First-principles data

## low-density amorphous InGaZnO4 (4.75 g/cm³), In atom (bonded to 5 O; 3.15 Å from the defect) at interstitial H (charge -1; as a hydroxyl; nearest metals Ga at 2.5 Å, Zn at 2.7 Å, In at 2.8 Å, In at 3.1 Å and In at 3.1 Å)
LAK on r2SCAN geometries results
remark: such values missed their lab check, which had only other elements; a learned potential made the glass; metals trap two of the electrons, and in HSE06 such forms are almost never as stable as charge +1; includes a lasting rearrangement of the glass
¹¹⁵In quadrupolar coupling constant C_Q: 294 MHz

## bare buckled-dimer Si(100)-p(2×2) surface, band of the symmetric C-H stretch of CH3 bonded to N (2 modes per cell) at the reacting site after the step SiMe3(NMe2) → SiMe3* + NMe2*, simulation cell of 1.2 nm²
rev-vdW-DF2 results
remark: not checked against measurements; the product may have lower forms
IR band intensity per simulation cell (electric field along the surface normal): 17 km/mol

## decomposition of surface-bound NH3 to surface-bound NH2 and hydrogen adatom on Mo(111)
r2SCAN+rVV10//rev-vdW-DF2 results
remark: the same calculation in rev-vdW-DF2 missed its lab check
activation energy from the adsorbed reactant: 0.83 eV
transition-state energy relative to the gas-phase reactant: -0.37 eV

## amorphous SiO2 with 4.1 OH/nm², reaction O-H* + Mo(NtBu)2(NMe2)2 → O-Mo(NtBu)2(NMe2)* + HNMe2 (Mo(NtBu)2(NMe2)2 = bis(tert-butylimido)bis(dimethylamido)molybdenum) at a full inhibitor layer of bis(dimethylamino)dimethylsilane (bound by SiMe2(NMe2)2 + H* → SiC4H12N* + C2H7N; 2.1 per nm²), supercell area of 1.45 nm²
HSE06-D3(BJ)//r2SCAN+rVV10 results
remark: not checked against measurements; from a constrained structure, not a true saddle; one patch of a glass that a learned potential made; the slab has a lower form
saddle-point energy relative to the isolated reactants: 0.17 eV
activation barrier from the adsorbed state: 1.04 eV

## amorphous HfO2 with 6.7 OH per nm², reaction C2H3O2* + H2 → AcOH + H* at a full inhibitor layer of acetic acid (bound by AcOH + OH* → C2H3O2* + H2O; 6.7 per nm²), 1.19 nm² cell, gas at 10 Pa
transition-state theory on optB88-vdW//r2SCAN+rVV10 results
remark: r2SCAN+rVV10 missed its lab check on layers' densities and losses; an approximate top, which may be no true saddle; an unconfirmed saddle; one patch of a glass that a learned potential made; the loss may only thin the layer; with estimated vibrations
log10(net TOF / s⁻¹) at 150 °C, without competing reactions: -22.6
log10(net TOF / s⁻¹) at 250 °C, without competing reactions: -16.8
log10(net TOF / s⁻¹) at 350 °C, without competing reactions: -13.0
log10(net TOF / s⁻¹) at 450 °C, without competing reactions: -10.4

## BPSG dielectric containing three boron and two phosphorus atoms per 14 silicon atoms (represented by Si28B6P4O75), reaction P-O + NH3 → P-NH2 + H-O of one molecule with one P-O bond, single representative site, bond length 1.57 Å, bond angle 138° at the leaving O, nearest neighbors 4 O for the attacked P and 1 P and 1 Si for the leaving O
r2SCAN+rVV10 results
remark: the glass is a bond-switching model; the highest of 2 saddles; the H passes by way of another atom; a higher saddle may lie on the way
zero-point correction to E_TS, with the free gas and the empty glass as reference: 0.02 eV

## zincblende zinc selenide (F-43m)
r2SCAN results
highest phonon frequency ν_max: 7.40 THz
directionally averaged slow transverse sound velocity: 2.28 km/s
speed of sound of the fast TA branch averaged over all directions: 2.74 km/s
longitudinal speed of sound v_L averaged over all directions: 4.55 km/s

## cyclo[C(C(CH2)(CH3))CHCHC(CH3)CHCH]* → cyclo[C(C(CH)(CH3))CHCHC(CH3)CHCH]* + H* on Ru(10-11)
rev-vdW-DF2 results
remark: this method missed its lab check
activation energy from the adsorbed reactant: 0.42 eV
transition-state energy relative to the gas-phase reactant: -3.76 eV

## dissociative electron attachment to gas-phase GaF2I yielding GaF2⁻ + I
ωB97M-V//ωB97X-D3(BJ) results
remark: not checked against measurements
thermodynamic energy threshold E_thr at 0 K: -0.10 eV

## hydroxyl-covered (0001) face of alpha-Al2O3 with 15.3 bridged OH groups/nm², band of the bend of OH bonded to two Al (the 3rd highest in wavenumber of 4 such; 2 modes per cell) at the reacting site after the step O-H* + MoOCl4 → O-MoOCl3* + HCl, simulation cell of 1.4 nm²
r2SCAN+rVV10 results
remark: such values missed their lab check in r2SCAN+rVV10; the product may have lower forms; less sure, as it couples to atoms that were held
intensity-weighted mean harmonic frequency: 838 cm^-1

## L12 zirconium trialuminide, J ∥ [10-1] on (111), single crystal, Fuchs-Sondheimer-type diffuse surfaces with p = 0
r2SCAN + a Boltzmann size-effect model results
remark: not checked against measurements; its bulk resistivity comes from a calculation that missed its lab check
ρ(295 K) of a square wire, w = h = 5 nm: 27.4 uOhm cm
ρ(295 K) of a square wire, w = h = 10 nm: 18.6 uOhm cm
ρ(295 K) of a square wire, w = h = 20 nm: 14.1 uOhm cm

## gaseous PCl, name: phosphorus monochloride
PBE0-D3(BJ)//ωB97X-D3(BJ) results
remark: not checked against measurements
vertical IP: 9.41 eV
IE_ad: 9.27 eV
EA (vertical): 0.95 eV
EA_adiab: 1.08 eV
vertical detachment energy (VDE) of the anion: 1.22 eV